Computed values

We ran MACE-MPA-0 (machine-learned potential) on Mn2SiGe (P21) (+1.12% shear strain between [100] and [010]) and found that its energy relative to the unstrained cell is 0.469 meV/atom and its shear stress is 1.067 GPa. We ran DFT (PBEsol) on CoAgAl2 (No. 123) and found that its longitudinal speed of sound in a polycrystal is 5.692 km/s, its transverse speed of sound in a polycrystal is 3.009 km/s and its elastic Debye temperature is 419.3 K. When Ti3VB4 (No. 6) is calculated with PET-MAD-S 1.6 (machine-learned potential) (remark: without LO-TO splitting), the top optical phonon is 733 cm-1. We ran r2SCAN meta-GGA on antiperovskite La3InN (Pm-3m) and found that its lowest optical phonon at the zone centre (negative if imaginary) is 81.53 cm⁻¹. We ran DFT (PBE) on In2AlN3 (No. 156) (ε_biax = +1% in the (0001) plane) and found that its hole mass (harmonic mean over directions) is 0.209 m_e, its energy relative to the unstrained cell is 2.056 meV/atom and its mean in-plane stress, positive in tension is 2.628 GPa. When barium tritelluride (BaTe3) (No. 113) ([100] axis strained uniaxially by +1.2%) is calculated with DFT (PBEsol) (remark: doubtful), the shortest distance from Te to its first shell of neighbours is 2.997 Å. We ran DFT (PBE) on MnTe (R-3m) and found that its net moment is 0.00 μB/atom. We ran DFT (PBE) on cadmium metavanadate (CdV2O6) (No. 12) and found that its mean distance from the Cd site to its 6 nearest neighbours is 2.317 Å.